{"formula": "intermetallic CrGa2", "sg": "No. 123", "xc": "r²SCAN", "total magnetic moment per atom [μB per atom]": 0.00}
{"formula": "Nd3Sb2Se", "sg": "No. 71", "xc": "r²SCAN+rVV10", "density [g cm⁻³]": 6.89, "energy above the convex hull of competing phases [meV per atom]": -2, "DOS at E_F [per eV per atom]": 0.30}
{"formula": "BiSc3(BO3)4", "sg": "R32", "xc": "r²SCAN+rVV10", "density [g cm⁻³]": 4.41, "energy above the convex hull of competing phases [meV per atom]": 5, "E_coh per atom [eV per atom]": 6.70}
{"formula": "AgV(SO4)2", "sg": "C2/m", "xc": "r²SCAN+U", "bulk modulus B [GPa]": 40}
{"formula": "dysprosium ruthenium silicide DyRu2Si2", "sg": "No. 139", "xc": "r²SCAN", "heat of formation [eV per atom]": -0.98}
{"formula": "indium aluminum arsenide InAl2As3", "sg": "No. 9", "xc": "r²SCAN", "electron effective mass in the lightest direction [m0]": 0.12, "effective electron mass m_n* in the direction of largest mass [m0]": 0.13, "interband spacing to the next-higher band at the electron band edge [eV]": 0.33, "smallest vertical gap to the next band up among states near the conduction band edge [eV]": 0.26, "splitting between the spin-up and spin-down conduction band minima [eV]": 0.00, "smallest principal effective mass of holes [m0]": 0.38}
{"formula": "BiSb3S6", "sg": "No. 11", "xc": "HSE", "computed smallest direct gap [eV]": 1.82, "computed band gap with SOC [eV]": 1.54}
{"formula": "intermetallic ScPdZn(1 3 0) surface", "sg": "No. 63", "xc": "the study of adsorption in HSE06 (starting from r²SCAN's structures)", "HSE06 adsorption energy of CH3 [eV]": 0.32}
{"formula": "Ni7Zn", "sg": "Fm-3m", "xc": "r²SCAN", "maximum local magnetic moment [μB]": 0.81, "saturation magnetic polarisation J_s [T]": 0.58, "absolute DOS spin polarization at E_F [%]": 65, "energy of the lowest non-ferromagnetic order relative to the ferromagnetic state [meV per magnetic atom]": 46}
{"formula": "Cs3Bi2I6Br3(10-10) surface", "sg": "No. 164", "xc": "r²SCAN+rVV10", "surface energy [J m-2]": 0.17}
{"formula": "mercury tin arsenide HgSn2As2", "sg": "No. 166", "case": "(01-12) surface plane", "xc": "r²SCAN+rVV10", "surface energy [J m-2]": 0.53}
{"formula": "beta-hafnium molybdate", "sg": "No. 15", "xc": "r²SCAN", "ε_STH − ε_VBM [eV]": 1.73, "self-trapping energy E_ST of a hole [eV]": 0.543}